Simulation summary

When Li4PtHfO6 [C2] is calculated with r2SCAN, the heat of formation is -2.23 eV per atom.
When HfNb [Imma] is calculated with r2SCAN, the heat of formation is 0.05 eV per atom.
We ran r2SCAN on Nb$_7$Mo [I4/mmm] and found that its heat of formation is -0.03 eV per atom.
We ran r2SCAN on Ba$_3$Mg$_4$Ga$_4$ [Immm] and found that its heat of formation is -0.31 eV per atom.